Calculated properties

- tetragonal Ni2 Ru1 Sc6 [I4/mcm], reaction: uptake_H2: the RPA on a reaction (on r2SCAN's orbitals) energy released by reactive uptake of H2 in the random-phase approximation 2.10 eV per molecule